DFT results

According to r2SCAN+rVV10, RbPbCl3 (space group R-3) has an electron mass (in the ab plane) of 0.75 m_e and an electron mass (along c) of 1.3 m_e.

According to r2SCAN+rVV10, LiSO3Br (space group C2/m) has an electron mass (normal to the ab plane) of 0.58 m_e, an electron mass (along b) of 2.7 m_e and an electron mass (along a) of 3.1 m_e.

At the DFT-r2SCAN level, tetragonal SrN$_2$ (space group P4$_2$/mnm) shows an electron mass (in the ab plane) of 1.4 m_e and an electron mass (along c) of 0.81 m_e.

According to DFT-r2SCAN, monoclinic LaTa$_3$O$_9$ (space group P2$_1$/m) has an electron mass (along b) of 0.53 m_e, an electron mass (at 18° from c) of 0.95 m_e and an electron mass (at 18° from the normal to the bc plane) of 2.2 m_e.

According to r2SCAN+rVV10, tetragonal Cs$_3$NbCl$_7$ (space group P4/mbm) has an electron mass (in the ab plane) of 6.5 m_e and an electron mass (along c) of 1.4 m_e.

According to r2SCAN+rVV10, triclinic GeTeSe (space group P1) has an electron mass (at 10° from a) of 0.53 m_e, an electron mass (at 11° from b) of 0.85 m_e and an electron mass (at 10° from the normal to the ab plane) of 2.1 m_e.

According to DFT-r2SCAN, tetragonal CsKNp$_2$O$_7$ (space group P4/mmm) has an electron mass (in the ab plane) of 2.1 m_e.

At the r2SCAN+U level, monoclinic FeSeO$_4$·H$_2$O (space group C2/c) shows an electron mass (at 13° from the normal to the bc plane) of 0.53 m_e, an electron mass (along b) of 0.54 m_e and an electron mass (at 13° from c) of 0.61 m_e.

At the r2SCAN+U level, CaTiSn(PO4)3 (space group R3c) shows an electron mass (in the ab plane) of 0.59 m_e and an electron mass (along c) of 0.58 m_e.

According to r2SCAN+rVV10, Ca3AsBr2Cl (space group P4/mmm) has an electron mass (in the ab plane) of 0.61 m_e and an electron mass (along c) of 0.33 m_e.

According to r2SCAN+rVV10, Tl2ReI4Cl2 (space group C2/m) has an electron mass (along b) of 0.54 m_e, an electron mass (at 20° from [101]) of 1.3 m_e and an electron mass (at 17° from [10−1]) of 46 m_e.

At the r2SCAN+rVV10 level, Ba2Al2S5 (space group C2/c) shows an electron mass (at 15° from the normal to the ab plane) of 0.65 m_e, an electron mass (at 15° from a) of 0.87 m_e and an electron mass (along b) of 0.91 m_e.

According to DFT-r2SCAN, monoclinic Cu$_2$In$_2$O$_5$ (space group P2/c) has an electron mass (at 3° from the normal to the bc plane) of 0.28 m_e, an electron mass (along b) of 0.36 m_e and an electron mass (at 3° from c) of 0.39 m_e.

At the r2SCAN+rVV10 level, monoclinic Ga$_2$AlTe$_3$ (space group C2/m) shows an electron mass (along b) of 0.21 m_e, an electron mass (at 5° from a) of 0.37 m_e and an electron mass (at 5° from the normal to the ab plane) of 0.51 m_e.

At the r2SCAN+rVV10 level, Mg2SCl2 (space group P-3m1) shows an electron mass (in the ab plane) of 0.39 m_e and an electron mass (along c) of 1.4 m_e.

At the r2SCAN+rVV10 level, tetragonal Cs$_3$CdBr$_5$ (space group I4/mcm) shows an electron mass (in the ab plane) of 0.53 m_e and an electron mass (along c) of 0.47 m_e.

According to r2SCAN+rVV10, tetragonal AgCuZnSnSe$_4$ (space group I$\bar{4}$) has an electron mass (in the ab plane) of 0.054 m_e and an electron mass (along c) of 0.044 m_e.

At the r2SCAN+rVV10 level, NaCdInBr6 (space group P312) shows an electron mass (in the ab plane) of 0.43 m_e and an electron mass (along c) of 0.38 m_e.

At the r2SCAN+rVV10 level, monoclinic Sb$_2$Se$_3$ (space group P2$_1$/c) shows an electron mass (at 4° from the normal to the bc plane) of 0.30 m_e, an electron mass (along b) of 0.65 m_e and an electron mass (at 4° from c) of 0.95 m_e. As measured, Sb2Se3 (Pnma) has an electron mass of 2.2 m_e.

According to DFT-r2SCAN, calcium sulfate hemihydrate (Ca$_2$(SO$_4$)$_2$·H$_2$O) (space group C2) has an electron mass (at 10° from c) of 0.60 m_e and an electron mass (across that direction) of 0.58 m_e.

At the DFT-r2SCAN level, orthorhombic Ga$_2$GeO$_4$ (space group Ama2) shows an electron mass (along a) of 1.1 m_e, an electron mass (along c) of 1.5 m_e and an electron mass (along b) of 1.6 m_e.

According to DFT-r2SCAN, orthorhombic TlAgSe (space group Pnma) has an electron mass (along b) of 0.19 m_e, an electron mass (along a) of 0.28 m_e and an electron mass (along c) of 0.46 m_e.

At the r2SCAN+rVV10 level, Zn4(P2Se6)3 (space group C2/m) shows an electron mass (at 7° from a) of 1.2 m_e, an electron mass (along b) of 1.8 m_e and an electron mass (at 7° from the normal to the ab plane) of 5.0 m_e.

At the DFT-r2SCAN level, orthorhombic LaP$_3$O$_9$ (space group C222$_1$) shows an electron mass (along c) of 6.5 m_e.

At the DFT-r2SCAN level, orthorhombic Y$_2$ScSbO$_7$ (space group Imma) shows an electron mass (along c) of 0.57 m_e, an electron mass (along a) of 0.59 m_e and an electron mass (along b) of 0.62 m_e.

At the r2SCAN+rVV10 level, triclinic C$_{10}$H$_{26}$IKN$_2$O$_6$ (space group P$\bar{1}$) shows an electron mass (at 6° from b) of 1.8 m_e, an electron mass (at 16° from c) of 6.8 m_e and an electron mass (at 16° from the normal to the bc plane) of 15 m_e.

At the r2SCAN+rVV10 level, AgHBr (space group Fmmm) shows an electron mass (along b) of 0.83 m_e, an electron mass (along a) of 0.99 m_e and an electron mass (along c) of 1.1 m_e.

At the r2SCAN+rVV10 level, orthorhombic Y$_2$TeSe$_2$ (space group Immm) shows an electron mass (along a) of 0.21 m_e, an electron mass (along c) of 0.59 m_e and an electron mass (along b) of 1.3 m_e.

According to DFT-r2SCAN, CaAgAlF6 (space group P-31c) has an electron mass (in the ab plane) of 0.63 m_e and an electron mass (along c) of 0.62 m_e.

According to r2SCAN+rVV10, monoclinic C$_7$H$_3$ClN$_4$ (space group P2$_1$/c) has an electron mass (at 10° from the normal to the ab plane) of 2.3 m_e, an electron mass (along b) of 2.8 m_e and an electron mass (at 10° from a) of 23 m_e.

At the DFT-r2SCAN level, orthorhombic La$_2$FeN$_3$ (space group Immm) shows an electron mass (along a) of 0.25 m_e, an electron mass (along c) of 0.57 m_e and an electron mass (along b) of 2.6 m_e.

According to r2SCAN+rVV10, hexagonal KAgClF (space group P6$_3$mc) has an electron mass (in the ab plane) of 0.38 m_e and an electron mass (along c) of 0.59 m_e.